crystal; case; functional; dNN(La–Te) at q = -2 [Å]; magnitude of the La displacement from its lattice site for defect charge -2 [Å]
2H-MoTe2; La_Mo center; r2SCAN+rVV10; 2.99; 0.01